{"compound": "hexagonal CoPt5(10-10)", "space_group": "P-62m", "system": "d_slab = 8.2 Å", "method": "GGA-PBEsol", "density of states within about 0.2 eV of the Fermi energy [states/eV per atom]": 1.495, "spin polarization P close to the Fermi level [%]": -17.77, "highest spin magnetic moment among all atomic sites [Bohr magnetons]": 2.124}
{"compound": "hexagonal Al2C(10-10)", "space_group": "P63/mmc", "system": "d_slab = 13.5 Å", "method": "rVV10", "density of states within about 0.2 eV of the Fermi energy [states/eV per atom]": 0.060}
{"compound": "cubic Ta(001)", "space_group": "Im-3m", "system": "d_slab = 11.5 Å", "method": "WC", "density of states within about 0.2 eV of the Fermi energy [states/eV per atom]": 1.063}
{"compound": "WRh3", "space_group": "Pmmn", "system": "(001) surface, 4.7 Å film", "method": "GGA-PBEsol", "density of states within about 0.2 eV of the Fermi energy [states/eV per atom]": 1.477}
{"compound": "tetragonal MgTi2Nb", "space_group": "P4/mmm", "method": "optB88-vdW", "density of states within about 0.2 eV of the Fermi energy [states/eV per atom]": 1.291, "average Fermi velocity [10⁵ m/s]": 2.613}
{"compound": "orthorhombic Hf2N(010)", "space_group": "Pnnm", "system": "d_slab = 5.4 Å", "method": "optB88-vdW", "density of states within about 0.2 eV of the Fermi energy [states/eV per atom]": 1.179}
{"compound": "rhombohedral La2Pd6B(0001)", "space_group": "R-3m", "system": "d_slab = 15.4 Å", "method": "GGA-PBEsol", "density of states within about 0.2 eV of the Fermi energy [states/eV per atom]": 0.304}
{"compound": "PtPd8Sn2", "space_group": "Immm", "system": "(001) surface, 11.8 Å film", "method": "GGA-PBEsol", "density of states within about 0.2 eV of the Fermi energy [states/eV per atom]": 0.637}
{"compound": "Rh3Pt", "space_group": "P4/mmm", "system": "(110) surface, 3.8 Å film", "method": "GGA-PBEsol", "remark": "doubtful", "density of states within about 0.2 eV of the Fermi energy [states/eV per atom]": 2.227}
{"compound": "AuCu3Sn2Bi2", "space_group": "P3m1", "system": "(11-20) surface, 8.6 Å film", "method": "HSE", "density of states within about 0.2 eV of the Fermi energy [states/eV per atom]": 0.369}
{"compound": "Ni7GaAs2", "space_group": "I4/mmm", "method": "GGA-PBEsol", "density of states within about 0.2 eV of the Fermi energy [states/eV per atom]": 0.465, "polycrystalline shear modulus in the Voigt-Reuss-Hill approximation [GPa]": 66.71, "E_Hill [GPa]": 178.8, "C11 [GPa]": 243.5, "C12 [GPa]": 147.9, "C13 [GPa]": 167.2}
{"compound": "hexagonal Nb2FeGa3(10-10)", "space_group": "P63/mmc", "system": "d_slab = 4.4 Å", "method": "SOGGA", "density of states within about 0.2 eV of the Fermi energy [states/eV per atom]": 0.726, "spin polarization P close to the Fermi level [%]": 12.70, "highest spin magnetic moment among all atomic sites [Bohr magnetons]": 1.526}
{"compound": "ZrCoBC", "space_group": "P4/nmm", "system": "(100) surface, 8.4 Å film", "method": "vdW-DF3-opt1", "density of states within about 0.2 eV of the Fermi energy [states/eV per atom]": 0.524}
{"compound": "orthorhombic Nb3CN2(001)", "space_group": "Immm", "system": "d_slab = 4.7 Å", "method": "r²SCAN", "density of states within about 0.2 eV of the Fermi energy [states/eV per atom]": 0.474}
{"compound": "monoclinic YAu8Al2(110)", "space_group": "C2/m", "system": "d_slab = 4.0 Å", "method": "SG4", "density of states within about 0.2 eV of the Fermi energy [states/eV per atom]": 0.348}
{"compound": "Ti2PtCuAl2", "space_group": "P-6m2", "method": "GGA-PBEsol", "density of states within about 0.2 eV of the Fermi energy [states/eV per atom]": 0.825, "polycrystalline shear modulus in the Voigt-Reuss-Hill approximation [GPa]": 60.73, "E_Hill [GPa]": 160.8, "C11 [GPa]": 277.6, "C12 [GPa]": 120.2, "C13 [GPa]": 99.39}